[r²SCAN+rVV10] bare Cu(111), reaction Ru(acac)3 → Ru(acac)2* + acac* (Ru(acac)3 = tris(acetylacetonato)ruthenium), 1.48 nm² cell (remark: this method missed its lab check on barriers; the saddle may be that of another motion): transition-state energy relative to the separated reactants = -0.78 eV
[transition-state theory on HSE06-D3(BJ)//r²SCAN+rVV10] non-crystalline TiO₂ (OH coverage 4.1 nm⁻²) carrying the adduct of O-H* + Mo(cht)(CO)₃ → O-Mo(CO)₃(cht·H)*, reaction Mo(CO)3(cht·H)* + H2 → MoH(CO)3(cht·H)* + H* (with that H on an atom that held the fragment), 1.46 nm² periodic slab, gas held at 10 Pa (remark: not checked against measurements; a higher saddle may lie on the way; one patch of a glass that a learned potential made; the product can fall back, so it assumes a further step that takes 1 s; with estimated vibrations): log10 of the site-normalized net reaction rate in s⁻¹ at 150 °C, with competing channels neglected = -6.2, log10 of the site-normalized net reaction rate in s⁻¹ at 250 °C, with competing channels neglected = -6.2, log10 of the site-normalized net reaction rate in s⁻¹ at 350 °C, with competing channels neglected = -6.2, log10 of the site-normalized net reaction rate in s⁻¹ at 450 °C, with competing channels neglected = -6.1
[transition-state theory on optB88-vdW//r²SCAN+rVV10] a-HfO₂ with an OH site density of 6.7 sites/nm², diethylzinc adsorbed on a full inhibitor layer of (dimethylamino)trimethylsilane (bound by SiMe3(NMe2) + H* → SiC3H9* + C2H7N; 2.5 per nm²), less one molecule per cell,, 1.19 nm² periodic slab, gas held at 10 Pa (remark: not checked against measurements; one patch of a glass that a learned potential made; with estimated vibrations): log10 of the equilibrium fractional coverage by the intact molecule at 250 °C, ignoring reactions = -4.3
[transition-state theory on HSE06-D3(BJ)//r²SCAN+rVV10] a-SiO₂ with an OH site density of 4.1 sites/nm², reaction [C8H18O3P]* + Mo(CO)6 → [C8H18O3P]Mo(CO)5* + CO at a full inhibitor layer of octylphosphonic acid (bound by OctPO3H2 + OH* → PC8H18O3* + H2O; 4.1 per nm²), less one molecule per cell,, 1.45 nm² periodic slab, gas held at 10 Pa (remark: not checked against measurements; an unconfirmed saddle; one patch of a glass that a learned potential made; the reference layer relaxed to a lower form; the separated products may be too high; the slab has a lower form; with estimated vibrations): log10 of the site-normalized net reaction rate in s⁻¹ at 150 °C, with competing channels neglected = -19.8, log10 of the site-normalized net reaction rate in s⁻¹ at 250 °C, with competing channels neglected = -16.1, log10 of the site-normalized net reaction rate in s⁻¹ at 350 °C, with competing channels neglected = -13.6
[transition-state theory on r²SCAN+rVV10] clean W(110), reaction Hf(NMe2)4 → Hf(NMe2)3* + NMe2* (Hf(NMe2)4 = tetrakis(dimethylamido)hafnium) at a full inhibitor layer of butyltrihydroxysilane (bound by Si(nBu)(OH)3 → SiC4H11O3* + ½ H2; 5.4 per nm²), less one molecule per cell,, 1.48 nm² periodic slab, gas held at 10 Pa (remark: not checked against measurements; from a constrained structure, not a true saddle; the final products' energy is unknown; the inhibitors move aside, over an unknown barrier; the reference layer relaxed to a lower form; with estimated vibrations): log10 of the site-normalized net reaction rate in s⁻¹ at 150 °C, with competing channels neglected = -61.4, log10 of the site-normalized net reaction rate in s⁻¹ at 250 °C, with competing channels neglected = -51.0, log10 of the site-normalized net reaction rate in s⁻¹ at 350 °C, with competing channels neglected = -43.9
[optB88-vdW//r²SCAN+rVV10] bare TiN(100), reaction Co(CO)3(NO) → Co(CO)3* + NO* at a full inhibitor layer of butanethiol (bound by BuSH → C4H9S* + ½ H2; 5.6 per nm²), 1.78 nm² cell (remark: not checked against measurements; other bonds change too; the inhibitors move aside, over an unknown barrier; the reference layer relaxed to a lower form; the top is only an upper limit; the top may be a constrained point on the way into the layer): transition-state energy relative to the separated reactants = 2.28 eV, ΔETS, inhibited minus uninhibited surface, each at its best site = 3.35 eV
[transition-state theory on optB88-vdW//r²SCAN+rVV10] clean Ru(0001), reaction CoCp2 → C10H9Co* + H* (by C-H scission; CoCp2 = bis(cyclopentadienyl)cobalt) at a full inhibitor layer of bis(dimethylamino)dimethylsilane (bound by SiMe2(NMe2)2 → SiC6H17N2* + ½ H2; 1.9 per nm²), 1.57 nm² periodic slab, gas held at 10 Pa (remark: not checked against measurements; assumes that the H is carried off; the inhibitors move aside, over an unknown barrier; with estimated vibrations): log10 of the site-normalized net reaction rate in s⁻¹ at 150 °C, with competing channels neglected = -4.9, log10 of the site-normalized net reaction rate in s⁻¹ at 250 °C, with competing channels neglected = -4.1, log10 of the site-normalized net reaction rate in s⁻¹ at 350 °C, with competing channels neglected = -3.5
[r²SCAN+rVV10] clean Mo(110), reaction C8H17S* → C8H17* + S* at a full inhibitor layer of 1-octanethiol (bound by OctSH → C8H17S* + ½ H2; 5.9 per nm²), A = 1.54 nm² per cell (remark: this method missed its lab check on layers' densities and losses): barrier height = 0.73 eV
[transition-state theory on rev-vdW-DF2//r²SCAN+rVV10] clean Pt(111), reaction Ru(tmm)(CO)3 → C7H5O3Ru* + H* (by C-H scission; Ru(tmm)(CO)3 = tricarbonyl(trimethylenemethane)ruthenium) at a full inhibitor layer of acetic acid (bound by AcOH → C2H3O2* + ½ H2; 7.2 per nm²), 1.67 nm² periodic slab, gas held at 10 Pa (remark: not checked against measurements; a structure isn't fully relaxed; an inhibitor lifts off the surface, over an unknown barrier; from a constrained structure, not a true saddle; includes a rearrangement of the surface; other bonds change too; the final products' energy is unknown; the inhibitors move aside, over an unknown barrier; with estimated vibrations): log10 of the site-normalized net reaction rate in s⁻¹ at 150 °C, with competing channels neglected = -44.4, log10 of the site-normalized net reaction rate in s⁻¹ at 250 °C, with competing channels neglected = -36.3, log10 of the site-normalized net reaction rate in s⁻¹ at 350 °C, with competing channels neglected = -30.8
[r²SCAN+rVV10] Si(110) covered by a monolayer of hydrogen (one atom bound to each uppermost Si), reaction Ru(tmm)(CO)3 → Ru(tmm)(CO)2* + CO (Ru(tmm)(CO)3 = tricarbonyl(trimethylenemethane)ruthenium), A = 1.25 nm² per cell (remark: this method missed its lab check on barriers): transition-state energy relative to the adsorbed state = 1.83 eV, transition-state energy relative to the separated reactants = 1.46 eV
[rev-vdW-DF2//r²SCAN+rVV10] model native oxide of Mo: a-MoO₃, 4.1 OH nm⁻², reaction Hf(NMe2)4 → Hf(NMe2)3* + NMe2* (Hf(NMe2)4 = tetrakis(dimethylamido)hafnium) at a full inhibitor layer of 3-hexyne (bound by hexyne + H* → C6H11*; 2.7 per nm²), less one molecule per cell,, A = 1.46 nm² per cell (remark: not checked against measurements; a surface atom is drawn up, over an unknown barrier; from a constrained structure, not a true saddle; one patch of a glass that a learned potential made): transition-state energy relative to the separated reactants = -0.83 eV, ΔETS, inhibited minus uninhibited surface, each at its best site = 0.25 eV
[r²SCAN+rVV10] amorphous Si3N4 with 4.3 NH2 and 4.3 NH per nm², carrying the product of N-H* + MoCp2H2 → N-MoH2(C5H5)* + CpH, H2 adsorbed, A = 1.16 nm² per cell (remark: includes a rearrangement of the surface; one patch of a glass that a learned potential made; the slab has a lower form): minimum interatomic distance between H of the adsorbed molecule and Mo of the substrate surface = 1.82 Å, increase in d(H-H) over its gas-phase value for the adsorbed molecule's most stretched H-H bond = 19 %, net charge of the adsorbed molecule by Bader charge analysis = -0.14 e
[transition-state theory on optB88-vdW//r²SCAN+rVV10] native oxide of tungsten, modeled as amorphous WO₃ with 4.1 OH per nm², tricarbonyl(trimethylenemethane)ruthenium adsorbed on a full inhibitor layer of 3-hexyne (bound by hexyne + H* → C6H11*; 2.7 per nm²), less one molecule per cell,, 1.46 nm² periodic slab, gas held at 10 Pa (remark: not checked against measurements; one patch of a glass that a learned potential made; with estimated vibrations): log10 of the equilibrium fractional coverage by the intact molecule at 250 °C, ignoring reactions = -5.8
[transition-state theory on HSE06-D3(BJ)//r²SCAN+rVV10] a-Al₂O₃ with an OH site density of 7.2 sites/nm², WCl5 adsorbed on a full inhibitor layer of bis(dimethylamino)dimethylsilane (bound by SiMe2(NMe2)2 + H* → SiC4H12N* + C2H7N; 1.8 per nm²), A = 1.11 nm² per cell (remark: not checked against measurements; it binds more strongly between the inhibitors; one patch of a glass that a learned potential made; rates may be too high at low temperature; the slab has a lower form; with estimated vibrations): Arrhenius activation energy of molecular desorption at 400 °C = 1.05 eV, common logarithm of k_des in s⁻¹ for the molecularly adsorbed species leaving intact at 250 °C = 8.5, common logarithm of k_des in s⁻¹ for the molecularly adsorbed species leaving intact at 400 °C = 10.8, common logarithm of k_des in s⁻¹ for the molecularly adsorbed species leaving intact at 550 °C = 12.2
[transition-state theory on rev-vdW-DF2//r²SCAN+rVV10] wurtzite CoO(0001) with 5.7 bridging OH per nm² (a model of cobalt's native oxide), (cyclopentadienyl)tris(dimethylamido)hafnium adsorbed, 1.40 nm² cell (remark: not checked against measurements; includes a rearrangement of the surface; this method nearly closes the oxide's gap): Arrhenius activation energy of molecular desorption at 250 °C = 1.17 eV, common logarithm of k_des in s⁻¹ for the molecularly adsorbed species leaving intact at 150 °C = 9.4, common logarithm of k_des in s⁻¹ for the molecularly adsorbed species leaving intact at 250 °C = 12.1